Relaxed structures from a DFT study of interstitial Ga at the 30° Shockley partial in Si (Fd-3m)

They can include metastable forms and reference structures, such as a clean host or a free molecule. Learned potentials proposed many of the starting structures, and made any amorphous part.

The defect in the perfect supercell (GaSi576, charge -1), relaxed in r2SCAN:
577
Lattice="20.0042 -18.8602 0 20.0042 18.8602 0 0 0 15.3993" pbc="T T T"
Si 20.005 -16.5 0.003
Si 22.227 -15.715 0.003
Si 15.56 -13.353 0.003
Si 22.226 -13.357 0.004
Si 17.783 -12.569 0.003
Si 24.447 -12.572 0.003
Si 11.115 -10.211 0.001
Si 17.781 -10.212 0.003
Si 24.429 -10.212 0.012
Si 13.337 -9.426 0.002
Si 20.003 -9.427 0.003
Si 26.643 -9.425 0.021
Si 13.338 -7.069 0.002
Si 20.005 -7.071 0.002
Si 26.668 -7.066 0.005
Si 8.892 -6.283 0.002
Si 15.56 -6.285 0.002
Si 22.226 -6.285 0.003
Si 28.896 -6.285 0.018
Si 8.892 -3.926 0.002
Si 15.56 -3.928 0.001
Si 22.228 -3.927 0.001
Si 35.56 -3.927 0.001
Si 4.445 -3.142 0.003
Si 11.115 -3.141 0.002
Si 17.783 -3.143 0.001
Si 24.45 -3.141 0
Si 31.102 -3.085 0.024
Si 4.445 -0.786 0.002
Si 11.115 -0.784 0.002
Si 17.783 -0.786 0
Si 24.45 -0.783 0
Si 37.788 -0.781 0.003
Si 31.105 -0.742 0.018
Si 0.002 0.002 0.004
Si 6.668 -0.001 0.003
Si 13.338 0 0.002
Si 20.005 0.002 0
Si 26.672 0.005 0
Si 33.342 0.012 0.003
Si 6.666 2.355 0.003
Si 13.337 2.356 0.001
Si 20.004 2.36 -0.001
Si 26.672 2.362 0
Si 33.341 2.368 0.003
Si 8.889 3.14 0.002
Si 15.562 3.138 0.003
Si 22.227 3.146 -0.001
Si 28.893 3.153 0.001
Si 35.565 3.151 0.003
Si 8.887 5.496 0.001
Si 15.56 5.492 0.005
Si 22.227 5.504 -0.001
Si 28.894 5.509 0
Si 11.113 6.268 0.01
Si 17.781 6.288 0.001
Si 24.45 6.291 0
Si 31.118 6.292 0.001
Si 11.083 8.617 0.014
Si 17.788 8.647 0.007
Si 24.451 8.649 0.001
Si 20.009 9.431 0.004
Si 26.673 9.435 0.001
Si 20.009 11.789 0.005
Si 26.674 11.792 0.002
Si 15.593 12.573 0.035
Si 22.23 12.574 0.004
Si 22.227 14.932 0.003
Si 17.779 15.72 0.003
Si 13.387 11.794 0.079
Si 18.892 -15.714 1.928
Si 18.892 -13.357 1.928
Si 25.561 -13.358 1.928
Si 14.447 -12.568 1.927
Si 21.114 -12.572 1.929
Si 14.447 -10.211 1.927
Si 21.106 -10.214 1.932
Si 27.78 -10.215 1.928
Si 10.004 -9.426 1.926
Si 16.67 -9.427 1.928
Si 23.324 -9.428 1.935
Si 10.004 -7.069 1.927
Si 16.67 -7.07 1.927
Si 23.334 -7.071 1.929
Si 30.02 -7.078 1.934
Si 12.226 -6.284 1.927
Si 18.893 -6.286 1.926
Si 25.557 -6.286 1.927
Si 5.558 -3.926 1.928
Si 12.226 -3.927 1.927
Si 18.894 -3.93 1.925
Si 25.562 -3.927 1.925
Si 32.231 -3.926 1.92
Si 7.781 -3.141 1.928
Si 14.449 -3.143 1.927
Si 21.116 -3.142 1.925
Si 27.786 -3.14 1.923
Si 34.452 -3.14 1.926
Si 1.114 -0.784 1.928
Si 7.781 -0.784 1.928
Si 14.45 -0.787 1.926
Si 21.116 -0.784 1.924
Si 27.782 -0.78 1.926
Si 34.452 -0.782 1.927
Si 3.336 0.002 1.928
Si 10.004 0.002 1.927
Si 16.673 -0.003 1.927
Si 23.339 0.003 1.924
Si 29.997 0.03 1.939
Si 36.675 0.003 1.927
Si 3.335 2.36 1.928
Si 10.004 2.358 1.927
Si 16.673 2.352 1.926
Si 23.339 2.36 1.924
Si 30 2.38 1.933
Si 36.674 2.361 1.927
Si 5.558 3.145 1.928
Si 12.229 3.138 1.93
Si 18.893 3.145 1.924
Si 25.561 3.149 1.924
Si 32.228 3.152 1.928
Si 12.234 5.492 1.929
Si 18.894 5.502 1.924
Si 25.561 5.506 1.925
Si 32.229 5.508 1.927
Si 7.779 6.288 1.926
Si 14.452 6.288 1.926
Si 21.116 6.29 1.925
Si 27.783 6.294 1.925
Si 14.438 8.642 1.891
Si 21.122 8.647 1.927
Si 27.786 8.651 1.925
Si 9.999 9.425 1.937
Si 16.663 9.427 1.924
Si 23.343 9.434 1.928
Si 16.702 11.785 1.944
Si 23.343 11.791 1.929
Si 18.914 12.574 1.941
Si 25.564 12.578 1.928
Si 18.895 14.932 1.928
Si 21.117 15.719 1.928
Si 32.24 -6.286 1.961
Si 26.674 -7.07 3.85
Si 28.899 -6.287 3.849
Si 28.896 -3.928 3.847
Si 17.783 -3.147 3.85
Si 24.449 -3.141 3.849
Si 31.118 -3.138 3.845
Si 17.785 -0.792 3.848
Si 24.448 -0.783 3.85
Si 20.005 0.001 3.849
Si 26.67 0.006 3.85
Si 20.006 2.359 3.848
Si 15.562 3.139 3.85
Si 22.228 3.146 3.848
Si 15.561 5.497 3.846
Si 22.229 5.504 3.848
Si 11.118 6.288 3.849
Si 17.783 6.289 3.849
Si 24.451 6.292 3.849
Si 17.783 8.647 3.844
Si 24.457 8.649 3.849
Si 13.344 9.427 3.827
Si 20.008 9.431 3.85
Si 26.677 9.437 3.85
Si 20.005 -16.501 3.853
Si 22.227 -15.714 3.853
Si 15.558 -13.356 3.852
Si 22.227 -13.357 3.853
Si 17.78 -12.571 3.853
Si 24.45 -12.571 3.853
Si 11.114 -10.21 3.852
Si 17.777 -10.214 3.854
Si 24.447 -10.213 3.854
Si 13.335 -9.426 3.852
Si 19.997 -9.428 3.855
Si 26.669 -9.428 3.853
Si 13.336 -7.069 3.852
Si 20.001 -7.071 3.853
Si 8.894 -6.283 3.852
Si 15.558 -6.286 3.851
Si 22.222 -6.285 3.852
Si 8.893 -3.926 3.852
Si 15.56 -3.93 3.851
Si 22.227 -3.927 3.85
Si 35.564 -3.929 3.851
Si 4.448 -3.14 3.853
Si 11.115 -3.141 3.852
Si 4.448 -0.783 3.853
Si 11.116 -0.784 3.852
Si 31.115 -0.779 3.85
Si 37.786 -0.784 3.852
Si 0.001 0.002 3.853
Si 6.67 0.003 3.853
Si 13.34 -0.003 3.852
Si 33.339 0.004 3.851
Si 6.67 2.361 3.852
Si 13.34 2.353 3.852
Si 26.67 2.364 3.85
Si 33.339 2.362 3.851
Si 8.893 3.147 3.851
Si 35.562 3.146 3.852
Si 28.889 3.16 3.855
Si 8.893 5.504 3.851
Si 28.892 5.514 3.853
Si 31.117 6.293 3.852
Si 11.119 8.647 3.855
Si 13.338 11.785 3.872
Si 20.022 11.789 3.861
Si 26.677 11.793 3.851
Si 15.563 12.572 3.856
Si 22.24 12.576 3.858
Si 22.23 14.933 3.853
Si 17.782 15.718 3.852
Si 18.893 -15.715 5.777
Si 18.892 -13.357 5.777
Si 25.563 -13.356 5.777
Si 14.446 -12.57 5.777
Si 21.115 -12.571 5.777
Si 14.444 -10.213 5.777
Si 21.113 -10.214 5.777
Si 27.786 -10.212 5.778
Si 10.003 -9.424 5.777
Si 16.666 -9.428 5.777
Si 23.336 -9.428 5.778
Si 10.004 -7.068 5.777
Si 16.668 -7.071 5.777
Si 23.337 -7.07 5.775
Si 30.008 -7.07 5.776
Si 12.226 -6.284 5.777
Si 18.89 -6.287 5.776
Si 25.561 -6.286 5.774
Si 32.231 -6.286 5.783
Si 5.56 -3.925 5.777
Si 12.226 -3.927 5.777
Si 18.893 -3.93 5.775
Si 25.561 -3.927 5.773
Si 32.228 -3.926 5.772
Si 7.782 -3.14 5.777
Si 14.45 -3.145 5.776
Si 21.115 -3.142 5.774
Si 27.784 -3.141 5.772
Si 34.451 -3.142 5.776
Si 1.113 -0.784 5.777
Si 7.782 -0.783 5.777
Si 14.451 -0.79 5.775
Si 21.115 -0.784 5.774
Si 27.782 -0.782 5.773
Si 34.451 -0.784 5.776
Si 3.336 0.003 5.777
Si 10.005 0.003 5.777
Si 16.675 -0.008 5.772
Si 23.337 0.003 5.773
Si 30.004 0.008 5.773
Si 36.674 0.002 5.777
Si 16.677 2.346 5.768
Si 3.336 2.36 5.777
Si 10.005 2.36 5.776
Si 23.337 2.361 5.773
Si 30.003 2.366 5.774
Si 36.674 2.36 5.777
Si 5.559 3.147 5.777
Si 12.229 3.143 5.775
Si 18.895 3.143 5.773
Si 25.559 3.15 5.774
Si 32.227 3.148 5.776
Si 12.227 5.501 5.775
Si 18.897 5.502 5.772
Si 25.56 5.507 5.774
Si 32.228 5.505 5.776
Si 7.782 6.29 5.777
Si 14.45 6.286 5.769
Si 21.119 6.289 5.773
Si 27.78 6.301 5.775
Si 14.449 8.645 5.752
Si 21.128 8.647 5.769
Si 27.784 8.655 5.776
Si 10.006 9.432 5.779
Si 16.673 9.432 5.77
Si 23.347 9.434 5.773
Si 16.675 11.79 5.781
Si 23.35 11.791 5.78
Si 18.898 12.574 5.779
Si 25.569 12.578 5.779
Si 18.895 14.932 5.777
Si 21.117 15.719 5.777
Si 20.005 -16.501 7.702
Si 22.228 -15.715 7.702
Si 15.558 -13.356 7.701
Si 22.227 -13.357 7.702
Si 17.78 -12.571 7.701
Si 24.45 -12.571 7.702
Si 11.114 -10.21 7.702
Si 17.778 -10.214 7.701
Si 24.449 -10.213 7.701
Si 13.335 -9.426 7.702
Si 19.999 -9.428 7.7
Si 26.672 -9.427 7.703
Si 13.337 -7.069 7.702
Si 20.001 -7.071 7.699
Si 26.671 -7.07 7.698
Si 8.894 -6.283 7.703
Si 15.559 -6.285 7.702
Si 22.221 -6.284 7.697
Si 28.895 -6.285 7.702
Si 8.893 -3.926 7.702
Si 15.56 -3.929 7.702
Si 22.225 -3.927 7.698
Si 28.893 -3.927 7.697
Si 35.563 -3.928 7.702
Si 4.447 -3.14 7.702
Si 11.115 -3.141 7.702
Si 17.783 -3.144 7.7
Si 24.447 -3.14 7.697
Si 31.114 -3.136 7.694
Si 4.448 -0.783 7.702
Si 11.116 -0.785 7.701
Si 17.784 -0.788 7.699
Si 24.448 -0.782 7.697
Si 31.114 -0.777 7.697
Si 37.786 -0.784 7.702
Si 0 0.002 7.702
Si 6.67 0.003 7.702
Si 13.339 -0.003 7.699
Si 20.005 0.001 7.699
Si 26.669 0.006 7.696
Si 33.339 0.004 7.7
Si 6.671 2.36 7.702
Si 13.34 2.353 7.698
Si 20.005 2.359 7.698
Si 26.67 2.364 7.697
Si 33.339 2.362 7.7
Si 8.893 3.146 7.702
Si 15.567 3.127 7.689
Si 22.227 3.146 7.699
Si 35.562 3.146 7.701
Si 28.889 3.16 7.693
Si 8.894 5.505 7.702
Si 15.568 5.48 7.681
Si 22.228 5.504 7.699
Si 28.892 5.514 7.697
Si 11.118 6.287 7.701
Si 17.786 6.287 7.696
Si 24.45 6.291 7.7
Si 31.117 6.293 7.7
Si 11.115 8.643 7.704
Si 17.801 8.647 7.686
Si 24.453 8.649 7.7
Si 13.339 9.431 7.673
Si 20.02 9.431 7.691
Si 26.674 9.437 7.702
Si 13.339 11.793 7.697
Si 20.013 11.789 7.701
Si 26.676 11.793 7.704
Si 15.562 12.575 7.705
Si 22.234 12.576 7.701
Si 22.229 14.933 7.702
Si 17.782 15.718 7.702
Si 14.511 8.59 9.531
Si 18.893 -15.714 9.626
Si 18.892 -13.357 9.626
Si 25.562 -13.358 9.627
Si 14.448 -12.568 9.626
Si 21.114 -12.572 9.626
Si 14.448 -10.211 9.626
Si 21.108 -10.215 9.623
Si 27.784 -10.217 9.626
Si 10.003 -9.426 9.627
Si 16.67 -9.427 9.627
Si 23.327 -9.429 9.621
Si 10.004 -7.069 9.628
Si 16.671 -7.07 9.627
Si 23.331 -7.071 9.62
Si 30.007 -7.077 9.629
Si 12.226 -6.284 9.627
Si 18.894 -6.286 9.626
Si 25.55 -6.285 9.617
Si 32.218 -6.278 9.602
Si 5.558 -3.926 9.627
Si 12.226 -3.927 9.627
Si 18.894 -3.929 9.625
Si 25.558 -3.926 9.621
Si 32.23 -3.919 9.616
Si 7.78 -3.141 9.627
Si 14.449 -3.142 9.626
Si 21.116 -3.141 9.624
Si 27.78 -3.136 9.618
Si 34.452 -3.14 9.626
Si 1.113 -0.784 9.627
Si 7.781 -0.784 9.627
Si 14.449 -0.786 9.626
Si 21.116 -0.784 9.624
Si 27.781 -0.777 9.62
Si 34.452 -0.782 9.626
Si 3.335 0.002 9.627
Si 10.004 0.002 9.626
Si 16.673 -0.002 9.624
Si 23.339 0.003 9.624
Si 29.995 0.032 9.608
Si 36.675 0.003 9.626
Si 3.335 2.359 9.626
Si 10.004 2.359 9.627
Si 16.673 2.353 9.622
Si 23.338 2.36 9.624
Si 30 2.382 9.616
Si 36.674 2.361 9.626
Si 5.558 3.145 9.627
Si 12.229 3.142 9.623
Si 18.894 3.144 9.623
Si 25.56 3.148 9.624
Si 32.228 3.153 9.623
Si 12.228 5.494 9.622
Si 18.895 5.502 9.623
Si 25.561 5.505 9.625
Si 32.229 5.509 9.625
Si 14.46 6.248 9.603
Si 7.78 6.287 9.628
Si 21.117 6.289 9.624
Si 27.782 6.294 9.625
Si 21.12 8.647 9.623
Si 27.784 8.651 9.626
Si 10 9.432 9.624
Si 16.701 9.434 9.608
Si 23.341 9.434 9.625
Si 16.679 11.793 9.628
Si 23.34 11.791 9.628
Si 18.898 12.573 9.626
Si 25.562 12.578 9.627
Si 18.893 14.932 9.628
Si 21.116 15.718 9.627
Si 24.446 -12.573 11.549
Si 24.433 -10.215 11.544
Si 26.648 -9.427 11.538
Si 26.654 -7.065 11.542
Si 28.869 -6.277 11.525
Si 22.227 -3.927 11.549
Si 28.884 -3.918 11.545
Si 24.45 -3.141 11.548
Si 31.09 -3.083 11.505
Si 17.783 -0.786 11.55
Si 24.45 -0.783 11.549
Si 31.104 -0.74 11.527
Si 20.005 0.002 11.549
Si 26.672 0.005 11.548
Si 33.341 0.012 11.547
Si 20.005 2.359 11.549
Si 26.671 2.362 11.549
Si 33.341 2.368 11.548
Si 15.562 3.139 11.546
Si 22.227 3.146 11.549
Si 28.892 3.153 11.548
Si 8.888 5.495 11.55
Si 15.562 5.495 11.544
Si 22.227 5.504 11.549
Si 11.114 6.279 11.549
Si 17.782 6.287 11.547
Si 24.45 6.291 11.55
Si 17.786 8.645 11.546
Si 11.109 8.665 11.546
Si 13.426 9.338 11.465
Si 20.008 9.431 11.548
Si 13.349 11.77 11.472
Si 20.005 -16.5 11.551
Si 22.226 -15.716 11.551
Si 15.56 -13.353 11.55
Si 22.225 -13.358 11.55
Si 17.783 -12.569 11.551
Si 11.114 -10.211 11.551
Si 17.782 -10.212 11.551
Si 13.336 -9.426 11.552
Si 20.003 -9.427 11.551
Si 13.338 -7.069 11.552
Si 20.005 -7.07 11.551
Si 8.892 -6.283 11.552
Si 15.56 -6.285 11.552
Si 22.227 -6.284 11.55
Si 8.892 -3.926 11.552
Si 15.56 -3.928 11.551
Si 35.56 -3.924 11.553
Si 4.444 -3.143 11.552
Si 11.115 -3.141 11.552
Si 17.783 -3.143 11.55
Si 4.444 -0.787 11.551
Si 11.115 -0.784 11.551
Si 37.787 -0.782 11.551
Si 0.001 0.002 11.551
Si 6.667 -0.002 11.552
Si 13.338 0.001 11.55
Si 6.667 2.354 11.552
Si 13.337 2.358 11.55
Si 8.889 3.142 11.551
Si 35.565 3.151 11.55
Si 28.893 5.509 11.55
Si 31.117 6.292 11.551
Si 24.451 8.648 11.55
Si 26.673 9.435 11.551
Si 20.005 11.789 11.554
Si 26.674 11.792 11.552
Si 15.578 12.573 11.565
Si 22.227 12.574 11.553
Si 22.226 14.931 11.553
Si 17.778 15.718 11.553
Si 11.95 10.604 13.01
Si 29.928 -7.091 13.442
Si 18.901 -15.704 13.477
Si 25.543 -13.38 13.475
Si 18.898 -13.35 13.476
Si 14.448 -12.569 13.476
Si 21.119 -12.567 13.477
Si 27.67 -10.27 13.484
Si 14.448 -10.212 13.476
Si 21.115 -10.211 13.477
Si 29.885 -9.524 13.51
Si 10.003 -9.425 13.476
Si 16.67 -9.427 13.476
Si 23.336 -9.426 13.476
Si 10.003 -7.068 13.477
Si 16.671 -7.07 13.476
Si 23.339 -7.069 13.477
Si 12.226 -6.283 13.476
Si 18.894 -6.285 13.476
Si 25.561 -6.283 13.476
Si 5.557 -3.927 13.477
Si 12.226 -3.926 13.476
Si 18.894 -3.928 13.475
Si 25.561 -3.926 13.474
Si 32.217 -3.687 13.456
Si 7.78 -3.141 13.477
Si 14.449 -3.142 13.476
Si 21.117 -3.142 13.475
Si 27.782 -3.138 13.474
Si 34.479 -3.087 13.475
Si 1.108 -0.789 13.477
Si 7.78 -0.784 13.477
Si 14.449 -0.785 13.476
Si 21.116 -0.784 13.474
Si 27.783 -0.78 13.474
Si 34.474 -0.744 13.474
Si 3.329 -0.005 13.476
Si 10.003 0.002 13.476
Si 16.672 0 13.474
Si 23.339 0.003 13.474
Si 30.003 0.014 13.473
Si 36.692 0.027 13.477
Si 3.326 2.349 13.477
Si 10.003 2.359 13.475
Si 16.671 2.356 13.474
Si 23.338 2.36 13.474
Si 30.003 2.369 13.474
Si 36.684 2.378 13.476
Si 5.546 3.128 13.477
Si 12.227 3.145 13.476
Si 18.893 3.145 13.474
Si 25.56 3.148 13.474
Si 32.229 3.149 13.475
Si 12.227 5.498 13.476
Si 18.893 5.503 13.474
Si 25.561 5.505 13.475
Si 32.229 5.506 13.475
Si 7.757 6.249 13.474
Si 14.458 6.267 13.476
Si 21.115 6.289 13.474
Si 27.782 6.294 13.475
Si 14.479 8.616 13.453
Si 21.117 8.647 13.475
Si 27.784 8.651 13.476
Si 16.686 9.423 13.478
Si 23.339 9.433 13.475
Si 16.675 11.78 13.495
Si 23.34 11.79 13.477
Si 18.892 12.572 13.48
Si 25.562 12.577 13.477
Si 18.89 14.93 13.478
Si 21.112 15.715 13.478
Ga 32.321 -5.994 13.627
Si 13.305 9.44 15.339
Si 28.897 -3.922 15.397
